- amorphous ZrO₂–crystalline Ta₃W interface, with 2 interfacial O atoms per nm²: r2SCAN (remark: a learned potential made the glass; this method failed its lab check) Φm,eff 3.699 eV
- amorphous HfSiO₄–crystalline V₃Zr interface, with 2 interfacial O atoms per nm²: r2SCAN (remark: a learned potential made the glass; this method failed its lab check) Φm,eff 3.899 eV
- amorphous ZrO₂–Ni₃Bi interface: r2SCAN (remark: a learned potential made the glass; this method failed a lab check: effective work function on HfO₂) Φm,eff 4.216 eV
- amorphous HfO₂–CrTi interface: r2SCAN (remark: a learned potential made the glass; this method failed a lab check: effective work function on HfO₂) Φm,eff 3.619 eV
- amorphous HfO₂–CaSi₃ interface: r2SCAN (remark: a learned potential made the glass; this method failed a lab check: effective work function on HfO₂) Φm,eff 3.320 eV
- amorphous HfO₂–Co₃In interface: r2SCAN (remark: a learned potential made the glass; this method failed a lab check: effective work function on HfO₂) Φm,eff 4.028 eV
- amorphous Al₂O₃–largely disordered LuW interface: r2SCAN (remark: a learned potential made the glass; this method failed its lab check) Φm,eff 3.547 eV
- crystalline TaTiC2 on amorphous ZrO2: r2SCAN (remark: a learned potential made the glass; this method failed its lab check) Φm,eff 3.966 eV
- amorphous HfSiO₄–crystalline NbAlN₂ interface, with 7 interfacial O atoms per nm²: r2SCAN (remark: a learned potential made the glass; this method failed its lab check) Φm,eff 4.959 eV
- CdTa on amorphous SiO2: r2SCAN (remark: a learned potential made the glass) Φm,eff 3.672 eV, vacuum work function of the electrode cleaved from the insulator 3.827 eV, rigid work of separation 0.303 J m⁻²
- amorphous Al₂O₃–Tc₃Ni interface: r2SCAN (remark: a learned potential made the glass; this method failed a lab check: effective work function on HfO₂) Φm,eff 4.316 eV
- amorphous ZrO₂–crystalline HfZrC₂ interface, with 7 interfacial O atoms per nm²: r2SCAN (remark: a learned potential made the glass; this method failed its lab check) Φm,eff 3.640 eV
- amorphous ZrO₂–crystalline HfVN₂ interface, with 7 interfacial O atoms per nm²: r2SCAN (remark: a learned potential made the glass; this method failed its lab check) Φm,eff 4.846 eV
- amorphous ZrO₂–crystalline Ru₃Ti interface, with 4.5 interfacial O atoms per nm²: r2SCAN (remark: a learned potential made the glass; this method failed its lab check) Φm,eff 4.390 eV
- amorphous HfO₂–crystalline HfW interface, with 4.5 interfacial O atoms per nm²: r2SCAN (remark: a learned potential made the glass; this method failed its lab check) Φm,eff 3.750 eV
- amorphous HfSiO₄–crystalline NbTiN₂ interface, with 4.5 interfacial O atoms per nm²: r2SCAN (remark: a learned potential made the glass; this method failed its lab check) Φm,eff 5.227 eV